DFT results

Calculations on PbSiCTe [R3m] (at 2 GPa) with DFT-PBE yield a volume of 25.8 Å³ per atom.
Calculations on orthorhombic TaVN2 [Pmm2, #25] (-1% uniaxial strain along [100]) with PET-OMAD-S (machine-learned potential) yield a volume of 9.5 Å³ per atom.